harmonic transition-state theory on rev-vdW-DF2 run on reaction AlH(CH3)2Cl* + Ti(CH3)Cl2* → Al(CH3)2Cl* + TiH(CH3)Cl2* on the Al-terminated Al3Ti(110) surface (remark: this method missed its lab check on barriers; the program warned about an electronic state; only an estimate, as no saddle converged) finished: log10 of the forward rate constant in s⁻¹ (200 °C, per site at unit coverages) = 1.9, log10 of the forward rate constant in s⁻¹ (300 °C, per site at unit coverages) = 3.7, log10 of the forward rate constant in s⁻¹ (400 °C, per site at unit coverages) = 5.0
r2SCAN run on amorphous InGaZnO4 (cooled at 270 K/ps), In atom (bonded to 5 O; 2.68 Å from the defect) at interstitial H (charge +1; as a hydroxyl; nearest metals Ga at 2.6 Å, Zn at 2.7 Å, In at 2.7 Å, In at 3.0 Å and In at 3.0 Å) (remark: not checked against measurements; a learned potential made the glass; includes a lasting rearrangement of the glass; without the cell's charged background, about 0.2 eV higher per unit of positive charge; with the core hole its sign may differ) finished: initial-state In 1s binding-energy shift (relative to its element's mean in the defect-free film) = 0.13 eV, initial-state In 1s binding-energy shift (relative to the same atom without the defect) = 0.09 eV
LAK on r2SCAN geometries run on amorphous 2:3:1 indium-gallium-zinc oxide, O atom (bonded to 1 In, 2 Ga and 1 Zn at 1.86 to 2.25 Å), non-defective cell, melt-quench realization 1 (remark: such values missed their lab check; a learned potential made the glass) finished: quadrupole coupling C_Q of ¹⁷O = -1.88 MHz
r2SCAN+rVV10 run on a 4-layer stack of InSe in AbbA BaaB AccA CaaC stacking, sites lettered from the bottom, anions in capitals finished: lattice constant (fixed at the lone layer's) = 4.005 Å
r2SCAN on HSE06 geometries run on sinoite (disilicon dinitride oxide), Sn_Si defect, charge -1, spin 1/2, about C1 symmetry, nucleus: Si with 1 O at 1.61 Å and 3 N at 1.66 to 1.75 Å, 3.07 Å from the atom with the most spin (remark: this charge is never the stable one) finished: net spin on the atom (in its Voronoi cell) = 0.009 electrons
ωB97M-V/C-PCM//B3LYP-D4 run on the aqueous cleavage of the Si-O bond of SiF-O at a corner of the cube Si8O12, whose other corners bear H (a cluster model of SiO2) by H3PO4, 3 further explicit waters, etchant at 1 mol/L, associative path (remark: this method missed its lab check) finished: Gibbs energy of the reactant complex relative to the separated reactants (25 °C) = 31.7 kJ/mol, Gibbs energy of the first transition state relative to the separated reactants (Si-O forms, 25 °C) = 57.9 kJ/mol, Gibbs energy of the intermediate relative to the separated reactants (adduct, 25 °C) = 30.2 kJ/mol, Gibbs energy of the second transition state relative to the separated reactants (Si-O breaks and H transfer, 25 °C) = 84.3 kJ/mol, Gibbs energy of the product complex relative to the separated reactants (25 °C) = 20.3 kJ/mol
scalar-relativistic CCSD(T) run on Sc + Fe system (two neutral atoms in free space), lowest state found, E(AB) − E(A) − E(B) (remark: not checked against measurements) finished: interaction energy (0.25 Å apart) = 6326.6 eV, interaction energy (0.3 Å apart) = 4056.9 eV, interaction energy (0.35 Å apart) = 2715.8 eV, interaction energy (0.4 Å apart) = 1899.9 eV, interaction energy (0.45 Å apart) = 1383.0 eV, interaction energy (0.5 Å apart) = 1026.0 eV
LDA run on Ca-substituted perovskite SrTiO3 (4 Ca on Sr sites per 8 formula units), one quasi-random cell, (001) film at -3% biaxial strain, space group P42mc, pseudocubic axes a ≤ b (remark: not checked against measurements; for one orientation of the dopants) finished: lattice constant a = 3.708 Å, lattice constant b = 3.708 Å, lattice constant c = 4.023 Å, volume per formula unit = 55.32 Å³
rev-vdW-DF2 run on reaction NbF5* + SiCl3* → NbF4* + SiCl3F* on the Si-terminated NbSi2(10-12) surface (remark: this method missed its lab check; further bonds break past the saddle) finished: activation barrier from the separately adsorbed reactants = 0.60 eV
optB88-vdW//r2SCAN+rVV10 run on silicon (100) surface, 2×1 dimer reconstruction, with one hydrogen atom on each dimer atom, reaction MoCl5 → MoCl4* + Cl* (opening one of the surface's Si-Si bonds), simulation cell cross-section 1.18 nm² (remark: not checked against measurements) finished: reaction energy (from the separated reactants to the adsorbed products) = -0.81 eV
B2GP-PLYP-D3(BJ)//ωB97X-D3(BJ) run on the gas-phase dissociation VO(OH)2 → V(OH)2 + O (remark: not checked against measurements) finished: bond dissociation energy at 0 K = 6.26 eV
harmonic transition-state theory on r2SCAN+rVV10//rev-vdW-DF2 run on reaction CH3C(CH2)CH3* → CH3C(CH2)CH2* + H* on Al-terminated RuAl(100) precovered with 1.9 tmm per nm², 1.07 nm² cell, tmm: trimethylenemethane (remark: the same calculation in rev-vdW-DF2 missed its lab check on clean surfaces' barriers; any barrier to entering the layer is left out) finished: log10 of the reaction probability per collision from the gas (300 °C, if the layer doesn't block it) = -8.2
r2SCAN+rVV10 run on (0001)-oriented β-Si3N4 with 6.0 NH2 and 6.0 NH surface species per nm², band of the N-H stretch of hydrogen-bonded NH2 bonded to Hf and Si (one mode per cell) at the reacting site after the step N-H* + Hf(OMe)4 → N-Hf(OMe)3* + MeOH, supercell cross-section 1.5 nm² (remark: not checked against measurements; the product may have lower forms) finished: infrared intensity (per cell, field normal to the surface) = 29 km/mol
HSE06 on r2SCAN+rVV10 geometries run on perovskite SrTiO3 with 2 Y substituting for Sr and 1 Sr vacancy per 4 formula units, unstressed, most stable arrangement identified, Pm space group (remark: not checked against measurements) finished: computed band gap = 4.19 eV
optB86b-vdW run on bilayer of WSSe (Se-W-S from the bottom) on MoSSe (Se-Mo-S from the bottom) sliding from AbA BcB to AbA CaC stacking, bottom-up stacking notation, uppercase anions, strained into a commensurate 1×1 cell (remark: not checked against measurements; sensitive to the choice of valence shells) finished: interlayer binding energy (in AbA CaC stacking) = 25.55 meV/Å², sliding barrier (out of AbA CaC stacking) = 20.12 meV per unit cell, sliding barrier per area (out of AbA CaC stacking) = 2.229 meV/Å², sliding barrier (out of AbA BcB stacking) = 11.76 meV per unit cell, peak interlayer shear stress (out of AbA CaC stacking) = 571 MPa
r2SCAN run on α-quartz SiO2 (P3221), B on Si's site next to S on O's site, charge -1 finished: Bader charge of O (one atom 3.4 Å from the defect's centre) = -1.62 e, Bader charge of Si (one atom 3.4 Å from the defect's centre) = 3.23 e, Bader charge of O (one atom 3.7 Å from the defect's centre) = -1.62 e, Bader charge of O (mean over 2 atoms 3.8 Å from the defect's centre) = -1.62 e, Bader charge of Si (one atom 3.9 Å from the defect's centre) = 3.23 e, Bader charge of O (one atom 4.1 Å from the defect's centre) = -1.62 e